Computed values

Crystal  Space group  System  Theory  Remark  Result
AlAuTi  P-6m2, hexagonal  (11-20) surface, 4.3-Å-thick slab  DFT-HSE06  doubtful  density of states N(E) averaged over approximately E_F ± 0.2 eV 0.901 states/eV per atom
Ga4Rh5Ta  P4/mmm, tetragonal  (110) surface, 6.2-Å-thick slab  DFT-HSE06  doubtful  density of states N(E) averaged over approximately E_F ± 0.2 eV 0.429 states/eV per atom
Al5Co2Ni2Pt  P4/mmm, tetragonal  (101) surface, 5.5-Å-thick slab  DFT-HSE06  -  density of states N(E) averaged over approximately E_F ± 0.2 eV 0.236 states/eV per atom; spin polarisation in the vicinity of the Fermi level -7.30 %; largest local magnetic moment (spin contribution) 1.849 μB
IrNi3B2  -  (100) film, about 11 Å thick ({111} on the underlying cubic axes)  DFT (LDA)  -  density of states N(E) averaged over approximately E_F ± 0.2 eV 0.549 states/eV per atom